DFT (r2SCAN) predicts that cubic Ru7Si6Zr4 [Im-3m] has a distance between the nearest ruthenium and silicon atoms of 2.51 Å and a distance between the nearest zirconium and ruthenium atoms of 2.84 Å.
r²SCAN+rVV10 predicts that orthorhombic Ba2SbSe5Te [Cmc21] has a distance between the nearest antimony and selenium atoms of 2.55 Å, a distance between the nearest tellurium and selenium atoms of 2.56 Å and a distance between the nearest barium and selenium atoms of 3.30 Å.
DFT (r2SCAN) predicts that monoclinic CrCuKSe3 [P21/m] has a distance between the nearest copper and selenium atoms of 2.37 Å, a distance between the nearest chromium and selenium atoms of 2.53 Å and a distance between the nearest potassium and selenium atoms of 3.30 Å.
r²SCAN+rVV10 gives orthorhombic Cl2PuRbTe [Cmcm] a distance between the nearest plutonium and chlorine atoms of 2.68 Å, a distance between the nearest plutonium and tellurium atoms of 3.15 Å and a distance between the nearest rubidium and chlorine atoms of 3.23 Å.